First-principles data

| crystal | symmetry | case | theory | formation energy E_f [eV] |
|---|---|---|---|---|
| MoW2N3 | P-6m2 | W_{Mo}^{×}, 24-atom cell, from the pure elements | PET-OMat-S (machine-learned potential) | 0.42 |
| SnHf2S6 | - | V_{S}^{×} (next to 1 Hf and 2 Sn) in a sheet, 27-atom cell, from the pure elements | GGA-PBEsol | 1.64 |